Calculated properties

NiCuSb₄ [P2₁/c] / r²SCAN / unscreened intraband plasma energy 4.47 eV / lowest plasmon energy 16.35 eV / plasmonic quality factor −ε1/ε2 at 633 nm 0.27 / solar absorptance of an opaque sample 32 % / visible light transmittance of a 10 nm film 12 % / energy width ΔE of the hyperbolic window 0.00 eV
Au₂ZnSn [P2₁/m] / r²SCAN / unscreened intraband plasma energy 7.53 eV / lowest bare plasma energy over all polarisations 6.82 eV / lowest plasmon energy 10.56 eV / plasmonic quality factor −ε1/ε2 at 633 nm 1.6 / solar absorptance of an opaque sample 18 % / visible light transmittance of a 10 nm film 21 %
Zr₂Ir₃Pt₃ [Pmmm] / r²SCAN / unscreened intraband plasma energy 5.02 eV / lowest bare plasma energy over all polarisations 4.50 eV / lowest plasmon energy 13.35 eV / solar absorptance of an opaque sample 44 % / visible light transmittance of a 10 nm film 19 % / energy width ΔE of the hyperbolic window 0.00 eV
BaAu₆Sn₂ [P4/mmm] / r²SCAN / unscreened intraband plasma energy 4.70 eV / lowest bare plasma energy over all polarisations 4.63 eV / lowest plasmon energy 10.54 eV / plasmonic quality factor −ε1/ε2 at 633 nm 0.07 / solar absorptance of an opaque sample 36 % / visible light transmittance of a 10 nm film 19 %
Pt₃Rh₂Se₁₀ [P-3m1] / r2SCAN+rVV10 / unscreened intraband plasma energy 2.00 eV / lowest bare plasma energy over all polarisations 0.97 eV / lowest plasmon energy 21.37 eV / solar absorptance of an opaque sample 48 % / visible light transmittance of a 10 nm film 24 % / energy width ΔE of the hyperbolic window 0.00 eV
Fe2Co [Cmmm] / r²SCAN / unscreened intraband plasma energy 6.21 eV / lowest plasmon energy 7.00 eV / plasmonic quality factor −ε1/ε2 at 633 nm 0.02 / solar absorptance of an opaque sample 38 % / visible light transmittance of a 10 nm film 23 % / energy width ΔE of the hyperbolic window 0.00 eV
Sr3Zn4Ga4 [Immm] / r²SCAN / unscreened intraband plasma energy 4.67 eV / lowest bare plasma energy over all polarisations 3.83 eV / lowest plasmon energy 11.86 eV / plasmonic quality factor −ε1/ε2 at 633 nm 0.44 / solar absorptance of an opaque sample 39 % / visible light transmittance of a 10 nm film 37 %
LaRuPd₂Al₄ [R-3m] / r²SCAN / unscreened intraband plasma energy 4.03 eV / lowest bare plasma energy over all polarisations 2.37 eV / lowest plasmon energy 15.45 eV / solar absorptance of an opaque sample 46 % / visible light transmittance of a 10 nm film 29 % / energy width ΔE of the hyperbolic window 0.00 eV
YScAgZn [F-43m] / r²SCAN / unscreened intraband plasma energy 4.59 eV / lowest plasmon energy 12.12 eV / plasmonic quality factor −ε1/ε2 at 633 nm 0.35 / solar absorptance of an opaque sample 46 % / visible light transmittance of a 10 nm film 47 % / interband ε2 averaged over 800–2500 nm 18
LaMgNi₂Zn₂ [P-3m1] / r²SCAN / unscreened intraband plasma energy 4.20 eV / lowest bare plasma energy over all polarisations 3.16 eV / lowest plasmon energy 12.48 eV / plasmonic quality factor −ε1/ε2 at 633 nm 0.56 / solar absorptance of an opaque sample 35 % / visible light transmittance of a 10 nm film 29 %
Ti₇Bi₂ [P-62m] / r²SCAN / unscreened intraband plasma energy 1.55 eV / lowest bare plasma energy over all polarisations 1.42 eV / lowest plasmon energy 16.98 eV / solar absorptance of an opaque sample 44 % / visible light transmittance of a 10 nm film 21 % / energy width ΔE of the hyperbolic window 0.00 eV
ZrNbN₂ [Pbcm] / r²SCAN / unscreened intraband plasma energy 3.84 eV / lowest bare plasma energy over all polarisations 1.93 eV / lowest plasmon energy 1.79 eV / transparency window width above the plasmon energy 0.00 eV / solar absorptance of an opaque sample 52 % / visible light transmittance of a 10 nm film 35 %